{"compound": "Ba1 O6 Pb1 Ru2", "space_group": "#121", "method": "SevenNet-l3i5 (machine-learned potential)", "wavenumber of the lowest-lying optical phonon at the Brillouin zone centre (negative if imaginary) [cm⁻¹]": -54.64}
{"compound": "Ru3 Si2 Th1", "space_group": "#191", "system": "(112̄0) biaxial strain, ε = +1%", "method": "DFT-r2SCAN", "perpendicular strain ε_⊥ along the (112̄0) normal [%]": -0.763}
{"compound": "SrSnBi2", "space_group": "I4/mmm", "method": "BLYP", "remark": "doubtful: it relaxed to a cell whose proportions differ from the given one's by over 8%; without LO-TO splitting", "maximum zone-center phonon frequency (no LO-TO splitting) [cm⁻¹]": 105}
{"compound": "Mo1 Re1 S3 Se1", "system": "2D form, uniaxial strain ε_xx = -0.75%, x ∥ shortest lattice vector", "method": "DFT-r2SCAN", "remark": "doubtful", "vacuum work function [eV]": 4.75}
{"compound": "cubic tripotassium antimonide", "system": "at 1 gigapascals", "method": "DFT-PBEsol", "calculated minimum direct band gap [eV]": 1.099, "experimental value": "K3Sb (cubic, Fm-3m): band gap 1.4 eV (p-type)"}
{"compound": "Ga4NPAs2", "space_group": "I-4", "system": "-1% biaxial strain in the (001) plane", "method": "PET-OMAD-S (machine-learned potential)", "cell volume per atom [Å³/atom]": 18.4}
{"compound": "Co1 Sb6 Se2", "space_group": "#189", "method": "PET-OMat-S (machine-learned potential)", "wavenumber of the lowest-lying optical phonon at the Brillouin zone centre (negative if imaginary) [cm⁻¹]": -89.52}
{"compound": "Fe1 Li2 Mn1 O4", "space_group": "#3", "method": "DFT-PBE", "largest local spin magnetic moment μ_spin [Bohr magnetons]": 3.523}
{"compound": "ordered CuIn₀.₅Ga₀.₅Te₂", "space_group": "#82", "method": "MACE-MPA-0 (machine-learned potential)", "cell volume per atom [Å³/atom]": 29.8}
{"compound": "AgSbBr4", "space_group": "P3m1", "method": "PBE+D3(BJ)", "wavenumber of the lowest-lying optical phonon at the Brillouin zone centre (negative if imaginary) [cm⁻¹]": 21.38}
{"compound": "Cd1 S1 Se2 Zn2", "space_group": "#8", "system": "uniaxial [100] strain of +0.5%", "method": "DFT-PBE", "cell volume per atom [Å³/atom]": 24.2}
{"compound": "L10 CuNi", "system": "+3% strain along [100], no Poisson relaxation", "method": "DFT-PBE", "remark": "doubtful", "electronic density of states near the Fermi level (within about 0.2 eV) [states/eV per atom]": 1.291}
{"compound": "TaW3O8", "space_group": "Pmmm", "system": "-1.5% biaxial strain in the (100) plane", "method": "DFT-PBE", "electronic density of states near the Fermi level (within about 0.4 eV) [states/eV per atom]": 0.412, "strain energy per atom [meV per atom]": 9.757, "direction-averaged in-plane stress σ_ip (positive for tension) [GPa]": -8.673}
{"compound": "ordered Cd₀.₈Zn₀.₂S₀.₆Se₀.₄", "space_group": "#160", "method": "MACE-MPA-0 (machine-learned potential)", "cell volume per atom [Å³/atom]": 26.5}
{"compound": "Al1 Ga1 N3 Sc1", "space_group": "#44", "system": "(001) biaxial strain, ε = +1%", "method": "PET-MAD-S 1.6+D3(BJ) (machine-learned potential)", "strain energy per atom [meV per atom]": 3.309, "direction-averaged in-plane stress σ_ip (positive for tension) [GPa]": 5.412}
{"compound": "ordered Al₀.₅Ga₀.₅P₀.₅As₀.₅", "space_group": "#6", "method": "DFT-PBEsol", "cell volume per atom [Å³/atom]": 21.5}